First-principles data

According to rev-vdW-DF2//r2SCAN+rVV10, the reaction HfCp(OMe)3 → C8H13HfO3* + H* (by C-H scission; HfCp(OMe)3 = (cyclopentadienyl)trimethoxohafnium) on clean Cu(111) surface (slab cell with a surface area of 0.88 nm²) (remark: not checked against measurements) has a reaction energy (from the separated reactants to the adsorbed products, with the surface annealed) of -0.50 eV.

At the HSE06-D3(BJ)//r2SCAN+rVV10 level, the reaction SnCl4 → SnCl3* + Cl* on clean Ge(100)-p(2×2) with buckled dimers (slab cell with a surface area of 1.28 nm²) (remark: not checked against measurements) shows a reaction energy (from the separated reactants to the adsorbed products) of -2.76 eV.

According to optB88-vdW//rev-vdW-DF2, CH3C(CH2)CH3* dissociation to CH3C(CH2)CH2* + H* on the TiN(100) surface exposing both N and Ti (remark: not checked against measurements) has a reaction energy (each species adsorbed separately) of 0.37 eV.

At the ωB97M-V//r2SCAN+rVV10 level, the reaction Hf(NEtMe)4 → HfC12H32N4(H)* (in which the surface's O-H bond parts, with what it took from the surface in brackets; Hf(NEtMe)4 = tetrakis(ethylmethylamido)hafnium) on amorphous Al2O3 with 7.2 OH per nm² (2.22 nm² cell) (remark: not checked against measurements; one patch of a glass that a learned potential made; the slab has a lower form) shows a reaction energy (from the separated reactants to the adsorbed products) of -2.58 eV.

According to r2SCAN+rVV10//rev-vdW-DF2, CH2CH* → C2H2* + H* on Ru(10-11) (remark: not checked against measurements) has a reaction energy (each species adsorbed separately) of -0.77 eV.

According to RPBE//r2SCAN+rVV10, the reaction MoCl5 → MoCl4* + Cl* on disordered RuO2 layer on Ru(0001), with 3.8 OH per nm² (a model of ruthenium's native oxide) (slab cell with a surface area of 1.57 nm²) (remark: not checked against measurements; its electronic state is in doubt; one patch of a glass that a learned potential made; other bonds change too) has a reaction energy (from the separated reactants to the adsorbed products) of -0.15 eV.

At the r2SCAN+rVV10 level, the reaction AlMe3 → AlMe2* + Me* (AlMe3 = trimethylaluminium) on clean W(110) surface (slab cell with a surface area of 1.13 nm²) (remark: not checked against measurements; other bonds change too) shows a reaction energy (from the separated reactants to the adsorbed products, with the surface annealed) of -3.26 eV.

According to rev-vdW-DF2 on r2SCAN+rVV10 geometries, the reaction Si-H + H2 → Si-H + H2 of one molecule with one Si-H bond in a-Si:H (10% H, H12Si108 cell) (at one 1.49 Å bond picked for a low transition state, with the attacked Si bonded to 2 H and 2 Si, and the leaving H to 1 Si) (remark: the same calculation in r2SCAN+rVV10 missed its lab check on reaction energies; a learned potential made the glass; some cells of the glass have a lower form; an exchange, so it measures only a rearrangement of the glass) has a reaction energy (from the free gas and the empty glass, with the by-product removed to the gas, negative if favourable) of 0.00 eV.

According to RPBE//rev-vdW-DF2, CH3CH2CHCH2* → CH3CHCHCH2* + H* on Ir(211) (remark: not checked against measurements) has a reaction energy (each species adsorbed separately) of -0.80 eV.

According to HSE06-D3(BJ)//r2SCAN+rVV10, the reaction BuNH2 → C4H10N* + H* (by N-H scission, opening one of the surface's Si-O bonds; BuNH2 = butylamine) on amorphous SiO2 with 4.1 OH per nm² (1.45 nm² cell) (remark: not checked against measurements; one patch of a glass that a learned potential made; the slab has a lower form) has a reaction energy (from the separated reactants to the adsorbed products) of -0.64 eV.

According to rev-vdW-DF2, the reaction Al(CH3)3* + RhCl3* → Al(CH3)3Cl* + RhCl2* on Rh(111) (remark: this method puts whole depositions too far uphill; a pose with a barely broken bond is lower) has a reaction energy (each species adsorbed separately) of 1.01 eV.

At the optB88-vdW//rev-vdW-DF2 level, HCHO* dissociation to HCO* + H* on the CoAl(110) surface exposing both Al and Co (remark: not checked against measurements) shows a reaction energy (each species adsorbed separately) of -0.48 eV.

At the RPBE//rev-vdW-DF2 level, the reaction Mo(PhEt)2* → Mo(PhEt)* + PhEt* on Mo(110) (PhEt: ethylbenzene) (remark: this method puts whole depositions too far uphill) shows a reaction energy (each species adsorbed separately) of -2.56 eV.

At the optB88-vdW//r2SCAN+rVV10 level, the reaction SiMe2(nBu)(NMe2) → SiMe2(nBu)* + NMe2* (SiMe2(nBu)(NMe2) = butyl(dimethylamino)dimethylsilane) on amorphous HfO2 with 6.7 OH/nm² (slab cell with a surface area of 1.19 nm²) (remark: not checked against measurements; one patch of a glass that a learned potential made) shows a reaction energy (from the separated reactants to the adsorbed products) of 0.12 eV.

At the rev-vdW-DF2 level, the surface reaction Ta(NH2)Cl* → TaCl* + NH2* on the N termination of ε-phase TaN(10-11) (remark: this method puts whole depositions too far uphill) shows a reaction energy (each species adsorbed separately) of -0.06 eV.

According to optB88-vdW//rev-vdW-DF2, the surface reaction Al(acac)(CH3)(ads) → Al(CH3)(ads) + acac(ads) on Al3Sc(111) with Al/Sc termination (acac: acetylacetonate) (remark: this method puts whole depositions too far uphill) has a reaction energy (each species adsorbed separately) of 0.20 eV.

According to r2SCAN+rVV10, the reaction Si-O + HF → Si-F + H-O of one molecule with one Si-O bond in amorphous phase of Hf2Si2O5N2 (attack on Si bonded to 1 O and 3 N, cleaving one typical 1.63 Å bond to O that bridges 2 Si at 132°) (remark: this method missed its lab check on reaction energies; a learned potential made the glass; the search is unsure in glasses with a metal; the molecule splits at another bond first; the attacked bond doesn't fully break) has a reaction energy (from the free gas and the empty glass, negative if favourable) of 0.10 eV.

At the RPBE//rev-vdW-DF2 level, H2* dissociation into 2 H* on the Ni/Si-terminated NiSi(111) surface (remark: not checked against measurements) shows a reaction energy (each species adsorbed separately) of -1.08 eV.

According to r2SCAN on r2SCAN+rVV10 geometries, the reaction Si-C + HF → Si-F + H-C of one molecule with one Si-C bond in a-SiBCN containing 8 at.% H (Si28B24N54C8H10 cell) (lowest obtained in a survey of bonds of the same type) (remark: the same calculation in r2SCAN+rVV10 missed its lab check on reaction energies; the glass is a bond-switching model; this glass's gap and easiest reactions may be those of defects; the attacked bond doesn't fully break) has a reaction energy (from the free gas and the empty glass, negative if favourable) of -3.40 eV.

At the r2SCAN+rVV10 level, the etch step *AgCl + *Cl → AgCl2(g) (the Ag is an adatom, and takes Cl from the terrace) on Ag(111) with 3.5 Cl per nm² on its terrace (1.15 nm² cell) (remark: not checked against measurements; the product is barely a minimum) shows a reaction energy (to the adsorbed products, before desorption) of -0.01 eV.

At the rev-vdW-DF2//r2SCAN+rVV10 level, the reaction HfCl4 → HfCl3* + Cl* (opening one of the surface's Si-Si bonds) on Si(100)-(2×1), with one Cl on each dimer atom (1.18 nm² cell) (remark: not checked against measurements) shows a reaction energy (from the separated reactants to the adsorbed products) of 1.82 eV.

At the optB88-vdW//rev-vdW-DF2 level, the dissociation of adsorbed Mo(NH)(CO)3 into adsorbed MoN(CO)3 and H on Mo/N-terminated β-Mo2N(001) (remark: this method puts whole depositions too far uphill) shows a reaction energy (each species adsorbed separately) of 0.28 eV.

According to RPBE//rev-vdW-DF2, the decomposition of adsorbed cyclo[CH(SiCl2)CHCHCHCH] to adsorbed cyclo[CH(SiCl)CHCHCHCH] and adsorbed Cl on Si-terminated IrSi(011) (cell axes b < a < c) (remark: not checked against measurements) has a reaction energy (each species adsorbed separately) of -0.17 eV.

At the rev-vdW-DF2 level, Al(C2H5)Cl2(a) → Al(C2H5)Cl(a) + Cl(a) on the Al-terminated (110) face of Al3Ti (remark: this method puts whole depositions too far uphill) shows a reaction energy (each species adsorbed separately) of 0.21 eV.